- langasite-type Ga₅HfLa₃O₁₄, (101̄0) slab, Ga-terminated, with O beneath, from the bulk band edges: DFT (r2SCAN) IP 8.0 eV